{"formula": "trigonal Pb6SeTe5", "sg": "P-3m1", "case": "-2% [11-20] uniaxial strain", "xc": "DFT (r2SCAN)", "remark": "doubtful", "hole eff. mass (directional harmonic avg.) [m_0]": 0.129}
{"formula": "BiGa2N3", "sg": "Cm", "xc": "HSE06@PBE", "calculated bandgap energy [eV]": 1.24}
{"formula": "AlB2N3", "sg": "P63/mmc", "xc": "SevenNet-l3i5+D3(BJ) (machine-learned potential)", "lowest optical phonon frequency at Γ (imaginary shown as negative) [cm^-1]": -437.0}
{"formula": "monoclinic Hf2Ti2CN3", "sg": "Cm", "xc": "DFT (PBEsol)", "calculated bandgap energy [eV]": 0.00}
{"formula": "orthorhombic W2MoO9", "sg": "Cmmm", "case": "-1.6% biaxial strain parallel to (001)", "xc": "PW91", "volume [Å^3/atom]": 14.9}
{"formula": "trigonal Mn2SSe", "sg": "P3m1", "case": "-0.8% biaxial strain parallel to (10-10)", "xc": "DFT (PBEsol)", "remark": "not the ground state", "DOS within ~0.2 eV of EF [states/eV per atom]": 0.451, "mean Fermi speed [10⁵ m/s]": 1.809, "spin polarization P close to the Fermi level [%]": -40.34, "largest on-site spin moment [μ_B]": 4.203, "strain energy Es [meV per atom]": 0.762, "average in-plane stress (σxx + σyy)/2 (tensile > 0) [GPa]": -0.482}
{"formula": "tetragonal BaCaTi2O6", "sg": "P4mm", "xc": "rigid-ion Morse (force field)", "remark": "doubtful: it relaxed to a cell whose proportions differ from the given one's by over 8%", "volume [Å^3/atom]": 12.1}
{"formula": "Ga2AlBN4", "sg": "Pm", "xc": "DFT (PBE)", "remark": "doubtful", "hole eff. mass (directional harmonic avg.) [m_0]": 0.561}